Simulation summary

ordered Hf0.5Zr0.5O2 (space group Cmmm, No. 65) by vdW-DF-cx => E − E(I41/a) 52.59 meV atom⁻¹
MgCu2O4 (space group Fd-3m, No. 227) by MACE-MPA-0 (machine-learned potential) => E − E(I41/a) 94.78 meV atom⁻¹
tetragonal scheelite bismuth vanadate, C2/c starting geometry by AM05 (remark: doubtful: it includes the strain energy of another functional's geometry) => E − E(I41/a) -0.020 meV atom⁻¹